Calculated properties

crystal  space group  theory  calculated E<sub>g</sub> [eV]
Sn<sub>4</sub>Sb<sub>3</sub>  #12  r2SCAN+rVV10  0.00